Computed values

Si–O bond cleavage in Si(OSiH3)F2-OSiH3 (a cluster model of SiO2) by HF2⁻ in aqueous solution, 3 additional explicit water molecules, 1 M etchant, associative mechanism
functional: r2SCAN-D4/SMD//B3LYP-D4
remark: this method missed its lab check; in ωB97M-V/SMD it lies below a neighboring minimum, so is no barrier from that side
Gibbs free energy of the first transition state (Si-F bond formation) relative to the separated reactants at 25 °C: 23.2 kJ mol⁻¹

aqueous cleavage of the Ge-O bond of GeH2(GeH3)-OH (a cluster model of germanium) by HF2⁻, 3 additional explicit water molecules, 1 M etchant, associative mechanism
functional: LC-ωPBE-D3(BJ)/SMD//B3LYP-D4
remark: this method missed its lab check; no saddle was found, so a constrained structure stands in for it
ΔG_TS1 referenced to the separate reactants (Ge–F bond making and H transfer, T = 25 °C): 55.7 kJ mol⁻¹
Gibbs free energy of TS2 (Ge–O bond cleavage) relative to the separated reactants at 25 °C: 32.0 kJ mol⁻¹

oxidative attack of H2O2 on the Ge–Si bond of the GeF3–SiH3 cluster model of SiGe in water, 3 more waters included explicitly, 1 mol dm⁻³ etchant, oxidation proceeds stepwise
functional: LC-ωPBE-D3(BJ)/SMD//B3LYP-D4
remark: this method missed its lab check; no saddle was found, so a constrained structure stands in for it
Gibbs energy of the first transition state relative to the separated reactants (Si-O forms, Ge-Si breaks and 2 H transfers, 25 °C): 30.1 kJ/mol

aqueous cleavage of the Si-O bond of Si-OH at a corner of the cube Si8O12, whose other corners bear H (a cluster model of SiO2) by HF2⁻, 3 additional explicit water molecules, 1 M etchant, associative mechanism
functional: ωB97M-V/SMD//B3LYP-D4
remark: this method missed its lab check; in ωB97M-V/SMD it lies below a neighboring minimum, so is no barrier from that side
ΔG_TS1 referenced to the separate reactants (Si–F bond making and H transfer, T = 25 °C): -1.2 kJ mol⁻¹

the aqueous cleavage of the Si-Si bond of Si(OSiH3)2(SiH3)-SiH3 (a cluster model of silicon under its native oxide) by OH⁻, 3 further explicit waters, etchant at 1 mol/L, associative path
functional: r2SCAN-D4/SMD//B3LYP-D4
remark: this method missed its lab check; in ωB97M-V/SMD it lies below a neighboring minimum, so is no barrier from that side
ΔG_TS1 referenced to the separate reactants (Si–O bond making and H transfer, T = 25 °C): 30.1 kJ mol⁻¹

GeH(SiH3)F-SiH3 + HO2⁻ reaction in aqueous solution (Ge–Si bond oxidation, SiGe cluster model), 3 more waters included explicitly, 1 mol dm⁻³ etchant, oxidation proceeds stepwise
functional: ωB97M-V/SMD//B3LYP-D4
remark: this method missed its lab check; no saddle was found, so a constrained structure stands in for it
Gibbs free energy of the first transition state (Ge-O bond formation) relative to the separated reactants at 25 °C: 21.8 kJ mol⁻¹

reaction of the OH⁻ ion with SiH(GeH3)F-H (a cluster model of SiGe) in water that breaks the Si-H bond, 3 additional explicit water molecules, 1 M etchant, associative mechanism
functional: LC-ωPBE-D3(BJ)/SMD//B3LYP-D4
remark: this method missed its lab check; no saddle was found, so a constrained structure stands in for it; in ωB97M-V/SMD it lies below a neighboring minimum, so is no barrier from that side
ΔG_TS1 referenced to the separate reactants (Si–O bond making and H transfer, T = 25 °C): 31.9 kJ mol⁻¹

H3O⁺-mediated Si–O bond hydrolysis in SiF3–OSiF3 (SiO2 cluster model) in aqueous solution, 3 additional explicit water molecules, 1 M etchant, associative mechanism
functional: LC-ωPBE-D3(BJ)/SMD//B3LYP-D4
remark: this method missed its lab check; the vibrations don't confirm a saddle; probably too high, as the hydronium must stay beside the bond
ΔG_TS1 referenced to the separate reactants (Si–O bond making and H transfer, T = 25 °C): 57.3 kJ mol⁻¹

peracetic acid (PAA) oxidation of the Si–Si bond of the Si model cluster SiH(SiH3)(OH)–SiH3 in aqueous solution, 3 more waters included explicitly, 1 mol dm⁻³ etchant, oxidation proceeds stepwise
functional: r2SCAN-D4/SMD//B3LYP-D4
remark: this method missed its lab check; in ωB97M-V/SMD it lies below a neighboring minimum, so is no barrier from that side
Gibbs free energy of the first transition state (Si-O bond formation and 2 H transfers) relative to the separated reactants at 25 °C: 60.0 kJ mol⁻¹

Ge–Si bond cleavage in GeH(SiH3)2-SiH3 (a cluster model of SiGe) by OH⁻ in aqueous solution, 3 more waters included explicitly, 1 mol dm⁻³ etchant, proceeds directly with no adduct
functional: ωB97M-V/C-PCM//B3LYP-D4
remark: this method missed its lab check; no saddle was found, so a constrained structure stands in for it
TS1 Gibbs energy minus the sum of the isolated reactant Gibbs energies (Ge-O formation, Ge-Si scission, T = 25 °C): 120.8 kJ mol⁻¹

hydrolytic cleavage of the Si–H bond in Si(SiH3)3-H (a cluster representing silicon) in liquid water, associative mechanism, in pure water, 3 extra water molecules treated explicitly
functional: ωB97M-V/C-PCM//B3LYP-D4
remark: this method missed its lab check; in ωB97M-V/SMD it lies below a neighboring minimum, so is no barrier from that side
Gibbs free energy of the first transition state (Si-O bond formation and 2 H transfers) relative to the separated reactants at 25 °C: 130.8 kJ mol⁻¹

the aqueous cleavage of the Si-O bond of Si(OH)3-OSi(OH)F2 (a cluster model of SiO2) by acid hydrolysis with H3O⁺, 3 further explicit waters, etchant at 1 mol/L, associative path
functional: LC-ωPBE-D3(BJ)/SMD//B3LYP-D4
remark: this method missed its lab check; in ωB97M-V/SMD it lies below a neighboring minimum, so is no barrier from that side; probably too high, as the hydronium must stay beside the bond
Gibbs free energy of the first transition state (Si-O bond formation) relative to the separated reactants at 25 °C: 71.5 kJ mol⁻¹
ΔG(separated reactants → TS2) at 25 °C (H transfer): 83.5 kJ mol⁻¹
ΔG(TS3, Si–O cleavage + H transfer) vs. separated reactants at 25 °C: 86.3 kJ mol⁻¹

H3O⁺-promoted hydrolysis of the Si–O bond in the Al silicate model cluster Si(OH)3-OAl(OH)2(H2O) in water, 3 additional explicit water molecules, 1 M etchant, associative mechanism
functional: ωB97M-V/SMD//B3LYP-D4
remark: this method missed its lab check; in ωB97M-V/SMD it lies below a neighboring minimum, so is no barrier from that side; includes the metal's uptake of water; the metal may hold too few waters; forms with a further bridge, which can be much lower, were left out
Gibbs free energy of the first transition state (Si-O bond formation and 2 H transfers) relative to the separated reactants at 25 °C: 44.8 kJ mol⁻¹

aqueous cleavage of the Ge-Ge bond of Ge(OGeH3)3-GeH3 (a cluster model of germanium under its native oxide) by water, associative mechanism, in pure water, 3 extra water molecules treated explicitly
functional: r2SCAN-D4/SMD//B3LYP-D4
remark: this method missed its lab check; in ωB97M-V/SMD it lies below a neighboring minimum, so is no barrier from that side
Gibbs free energy of the first transition state (Ge-O bond formation and 2 H transfers) relative to the separated reactants at 25 °C: 65.3 kJ mol⁻¹

wet-etch step in which aqueous OH⁻ breaks the Ge-Si bond of Ge(OSiH3)3-SiH3 (cluster model for SiGe with native oxide on top), 3 additional explicit water molecules, 1 M etchant, associative mechanism
functional: ωB97M-V/C-PCM//B3LYP-D4
remark: this method missed its lab check; in ωB97M-V/SMD it lies below a neighboring minimum, so is no barrier from that side
ΔG_TS1 referenced to the separate reactants (Ge–O bond making and H transfer, T = 25 °C): 31.4 kJ mol⁻¹

the aqueous cleavage of the Si-Si bond of SiH2(OH)-Si(OH)3 (a cluster model of silicon) by F⁻, 3 further explicit waters, etchant at 1 mol/L, associative path
functional: r2SCAN-D4/SMD//B3LYP-D4
remark: this method missed its lab check; the vibrations don't confirm a saddle
Gibbs free energy of the first transition state (Si-F bond formation) relative to the separated reactants at 25 °C: 25.3 kJ mol⁻¹